Calculated properties

Within PBEsol, Sc$_2$Hf$_2$Pd$_9$Pt$_3$ (space group C2/m, No. 12) is found to have a near-Fermi-level density of states (DOS, window half-width ≈ 0.4 eV) of 0.484 states/eV per atom and a relative energy E$_{rel}$ (reference: I4/mmm ordering) of 0.198 meV atom⁻¹.
Within LDA, Mo$_6$Al$_7$ (space group R$\bar{3}$m, No. 166) (uniaxial strain ∥ [0001]: +2%) is found to have a near-Fermi-level density of states (DOS, window half-width ≈ 0.4 eV) of 0.593 states/eV per atom.
HfTi$_2$N$_3$ (space group C2/m, No. 12) ((010) biaxial strain, ε = -1%) was studied in PBEsol, where its near-Fermi-level density of states (DOS, window half-width ≈ 0.4 eV) equals 0.379 states/eV per atom, its elastic strain energy equals 4.492 meV atom⁻¹ and its average in-plane stress (tensile positive) equals -7.201 GPa.
In$_3$Bi$_3$Se$_7$S (space group R3m, No. 160) (ε$_{biax}$ = +2.25% in the (11$\bar{2}$0) plane, all other strains zero) was studied in PBEsol, where its near-Fermi-level density of states (DOS, window half-width ≈ 0.4 eV) equals 0.252 states/eV per atom, its elastic strain energy equals 9.217 meV atom⁻¹ and its average in-plane stress (tensile positive) equals 2.148 GPa.
LuCu$_7$O$_{12}$ (space group Im$\bar{3}$, No. 204) was studied in PBEsol, where its near-Fermi-level density of states (DOS, window half-width ≈ 0.4 eV) equals 0.444 states/eV per atom.
Within PBEsol, Nb$_3$MnSi$_2$Sn$_2$ (space group P$\bar{6}$m2, No. 187) is found to have a near-Fermi-level density of states (DOS, window half-width ≈ 0.4 eV) of 0.506 states/eV per atom, a spin polarisation in the vicinity of the Fermi level of -8.79 % and a largest local magnetic moment (spin contribution) of 1.763 Bohr magnetons.
CaMgAg$_3$AuIn$_2$ (space group R$\bar{3}$m, No. 166) was studied in LDA, where its near-Fermi-level density of states (DOS, window half-width ≈ 0.4 eV) equals 0.315 states/eV per atom.
Within AM05, Ni$_5$Si (space group Pmmn, No. 59) (FM state) is found to have a near-Fermi-level density of states (DOS, window half-width ≈ 0.4 eV) of 1.259 states/eV per atom and a largest local magnetic moment (spin contribution) of 0.000 Bohr magnetons.
Within optPBE-vdW, Ni8PdAu3 (space group P-6m2) is found to have a near-Fermi-level density of states (DOS, window half-width ≈ 0.4 eV) of 1.809 states/eV per atom, a spin polarisation in the vicinity of the Fermi level of -50.95 % and a largest local magnetic moment (spin contribution) of 0.684 Bohr magnetons.
C$_4$N$_5$S$_3$ (space group P$\bar{1}$, No. 2) (4.5 GPa) was studied in optB86b-vdW, where its near-Fermi-level density of states (DOS, window half-width ≈ 0.4 eV) equals 0.148 states/eV per atom.
4H(a)-tantalum diselenide was studied in r2SCAN+rVV10, where its near-Fermi-level density of states (DOS, window half-width ≈ 0.4 eV) equals 0.636 states/eV per atom.
Zr$_3$Pd$_2$Ni$_2$Bi$_2$As$_2$ (space group Pm, No. 6) (at the lattice parameters of Zr$_3$Pd$_2$Ni$_2$Bi$_2$Sb$_2$) was studied in TASK (remark: doubtful: a control may not isolate what it is meant to, or may not be quite as described), where its near-Fermi-level density of states (DOS, window half-width ≈ 0.4 eV) equals 0.406 states/eV per atom.
Within r²SCAN, Y$_6$AsS$_4$ (space group Cmcm, No. 63) is found to have a near-Fermi-level density of states (DOS, window half-width ≈ 0.4 eV) of 0.546 states/eV per atom.
orthorhombic dinickel silicide (uniaxial strain ∥ [010]: -1%) was studied in r2SCAN+rVV10, where its near-Fermi-level density of states (DOS, window half-width ≈ 0.4 eV) equals 0.387 states/eV per atom, its elastic strain energy equals 0.732 meV atom⁻¹ and its tension-positive uniaxial stress equals -2.528 GPa.
Au$_3$Cu (space group P2$_1$/m, No. 11) was studied in HSE06, where its near-Fermi-level density of states (DOS, window half-width ≈ 0.4 eV) equals 0.231 states/eV per atom.
Sc4InY2Sb7 (space group R-3m) (at 4.5 GPa) was studied in SG4, where its near-Fermi-level density of states (DOS, window half-width ≈ 0.4 eV) equals 0.320 states/eV per atom.
Within PBEsol, FeRhPd$_2$ (space group P4/mmm, No. 123) (up-up-down magnetic order) is found to have a near-Fermi-level density of states (DOS, window half-width ≈ 0.4 eV) of 1.125 states/eV per atom, a spin polarisation in the vicinity of the Fermi level of -1.17 % and a largest local magnetic moment (spin contribution) of 3.111 Bohr magnetons.
HfScIr$_2$ (space group P4$_2$/mmc, No. 131) (uniaxial strain ∥ [100]: +3.6%) was studied in r2SCAN+SOC (remark: doubtful: the cells may differ in a second way, such as a distortion that only some of them made, so their differences needn't come from the stated change), where its near-Fermi-level density of states (DOS, window half-width ≈ 0.4 eV) equals 0.523 states/eV per atom.
Fe2Ga2O5 (space group P-3m1) (no spin) was studied in LDA, where its near-Fermi-level density of states (DOS, window half-width ≈ 0.4 eV) equals 1.138 states/eV per atom.
MgMnRu$_2$ (space group R$\bar{3}$m, No. 166) (ε$_{biax}$ = +3% in the (0001) plane, all other strains zero) was studied in BEEF-vdW, where its near-Fermi-level density of states (DOS, window half-width ≈ 0.4 eV) equals 1.132 states/eV per atom and its largest local magnetic moment (spin contribution) equals 2.654 Bohr magnetons.
Within r²SCAN, MnCoC$_2$ (space group Amm2, No. 38) (6 GPa) is found to have a near-Fermi-level density of states (DOS, window half-width ≈ 0.4 eV) of 0.431 states/eV per atom, a Voigt–Reuss–Hill shear modulus of 80.66 GPa, a Young's modulus (Voigt–Reuss–Hill average) of 221.2 GPa, a Poisson's ratio (Hill) of 0.372, an isotropic aggregate V$_P$ of 7.786 km/s and an aggregate shear-wave velocity V$_S$ of 3.520 km/s.
Within HSEsol, Co6Mg3Al2Si (space group Immm) (at 4.5 GPa) is found to have a near-Fermi-level density of states (DOS, window half-width ≈ 0.4 eV) of 0.197 states/eV per atom.
Pu$_3$Ge (space group P4mm, No. 99) was studied in rev-vdW-DF2, where its near-Fermi-level density of states (DOS, window half-width ≈ 0.4 eV) equals 2.880 states/eV per atom and its largest local magnetic moment (spin contribution) equals 4.875 Bohr magnetons.
Within optB86b-vdW, Sn$_2$Re$_2$Se$_5$Te$_3$ (space group P3m1, No. 156) (remark: doubtful: the average over energy may be far from the value at the Fermi level itself, and can even change the other way) is found to have a near-Fermi-level density of states (DOS, window half-width ≈ 0.4 eV) of 0.580 states/eV per atom.
MoAu$_5$ (space group P2/m, No. 10) (ε$_{biax}$ = +1.6% in the (001) plane, all other strains zero) was studied in HSE06, where its near-Fermi-level density of states (DOS, window half-width ≈ 0.4 eV) equals 0.320 states/eV per atom and its largest local magnetic moment (spin contribution) equals 2.818 Bohr magnetons.
BaSrCaFeSe$_6$ (space group P4$_2$/mmc, No. 131) was studied in HSE06, where its near-Fermi-level density of states (DOS, window half-width ≈ 0.4 eV) equals 0.457 states/eV per atom, its spin polarisation in the vicinity of the Fermi level equals 1.33 % and its largest local magnetic moment (spin contribution) equals 2.314 Bohr magnetons.
Within r²SCAN, Hf$_4$CoNi$_3$Ge$_4$ (space group I$\bar{4}$2m, No. 121) is found to have a near-Fermi-level density of states (DOS, window half-width ≈ 0.4 eV) of 0.581 states/eV per atom.
Within PBEsol, AuLi$_2$ (space group I4$_1$/amd, No. 141) is found to have a near-Fermi-level density of states (DOS, window half-width ≈ 0.4 eV) of 0.320 states/eV per atom and a relative energy E$_{rel}$ (reference: Immm structure) of 32.00 meV atom⁻¹.
Within rSCAN, Ir$_2$RhTe$_8$ (space group P$\bar{1}$, No. 2) is found to have a near-Fermi-level density of states (DOS, window half-width ≈ 0.4 eV) of 0.321 states/eV per atom.
Within HSE06, Fe$_5$Co$_6$In (space group Immm, No. 71) ((001) biaxial strain, ε = +0.8%) is found to have a near-Fermi-level density of states (DOS, window half-width ≈ 0.4 eV) of 0.160 states/eV per atom, a spin polarisation in the vicinity of the Fermi level of 42.92 % and a largest local magnetic moment (spin contribution) of 3.265 Bohr magnetons.
tetragonal pentamolybdenum trisilicide (6 GPa) was studied in PBEsol, where its near-Fermi-level density of states (DOS, window half-width ≈ 0.4 eV) equals 0.629 states/eV per atom.
Within r²SCAN, Fe3Pt2PdNi6 (space group Pmm2) (at 7.5 GPa) is found to have a near-Fermi-level density of states (DOS, window half-width ≈ 0.4 eV) of 0.651 states/eV per atom, a spin polarisation in the vicinity of the Fermi level of -57.16 % and a largest local magnetic moment (spin contribution) of 3.294 Bohr magnetons.